First-principles data

AgLi2AsS4 (space group I-42m, no. 121); HSE06; theoretical band gap: 2.5 eV
ScSrSi (space group P4/nmm, no. 129); r²SCAN; partial DOS of Sr 4d states at E_F per eV and Sr atom: 0.11; partial DOS of Sc 3d states at E_F per eV and Sc atom: 0.19; partial DOS of Si 3p states at E_F per eV and Si atom: 0.022
PuBiYO2 (space group I4mm, no. 107); r²SCAN; theoretical E_g^SOC: 0.00 eV
V2Pd2O7 (space group C2/c, no. 15); r²SCAN; ΔE_f: -1.7 eV per atom
LiRbSbCl6 (space group P312, no. 149); r2SCAN+rVV10; ΔE_f: -1.5 eV per atom
MgNaBr3 (space group P-6c2, no. 188); r2SCAN+rVV10 shifted to the HSE06 gap; n_⊥c (λ = 589 nm): 1.80; refractive index at 589 nm for light polarized along c: 1.82
Zr4InS8 (space group R-3m, no. 166); r2SCAN+rVV10; unscreened free-electron (Drude) plasma energy: 1.98 eV; smallest eigenvalue of the unscreened plasma frequency tensor: 0.83 eV; lowest bulk plasmon energy: 18.58 eV; solar absorptance of an opaque sample: 71 %; light transmittance τ_v of a 10 nm layer: 57 %; width of the photon-energy range with hyperbolic dispersion: 0.12 eV
AgKHF6 (space group P1, no. 1); r²SCAN; atomic volume: 14 A^3/atom